Calculated properties

formula, case, theory, remark, "binding energy of occupied level 19, counted from the highest, with levels of like energy grouped [eV]", "binding energy of occupied level 20, counted from the highest, with levels of like energy grouped [eV]", "binding energy of occupied level 21, counted from the highest, with levels of like energy grouped [eV]"
gaseous MoCp2(NH2), name: amidobis(cyclopentadienyl)molybdenum, G0W0@ωB97X-D3(BJ)//ωB97X-D3(BJ), not checked against measurements, 22.5, 24.4, 26.8